## Zr4Sb2O11 in C2/c
HSE06 with spin-orbit coupling where it matters, at 300 K results
m*_DOS,e (HSE06): 1.02 m_0

## Ca₈HfSn₁₅O₄₀ (calcium hafnium tin oxide) in Cm
HSE06 hybrid DFT results
net spin moment: 0.00 μ_B/atom

## ordered CdTe₀.₂Se₀.₈ in I4̄
r²SCAN+rVV10 results
K0: 51 GPa

## 24R-silicon carbide, Ni substitutional on Si (Ni_Si)
the study of a defect (r²SCAN, along one configuration coordinate) results
FWHM of the defect emission band at 300 K: 0.39 eV
defect electron-phonon coupling strength (Huang-Rhys S): 3.0

## CaZnTeS in R3m
r²SCAN+rVV10 results
net spin moment: 0.00 μ_B/atom

## (CS₂)(S₁₂) in R3̄m
r²SCAN+rVV10 results
heat of formation: 0.07 eV/atom

## Nb₄WSi₃ (niobium tungsten silicide) in I4/mcm, (310) face
r2SCAN meta-GGA results
E_surf: 2.64 J m⁻²

## intermetallic Pu₂Ni₂In in P4/mbm
r2SCAN meta-GGA results
volume: 19.8 Å³ per atom